{"formula": "Ag2HgCl3I", "sg": "P1, no. 1", "xc": "r²SCAN", "electron effective mass [m_e]": 0.37}
{"formula": "SrYNO", "sg": "P4/mmm, no. 123", "xc": "PBEsol", "remark": "doubtful", "electron effective mass [m_e]": 0.21}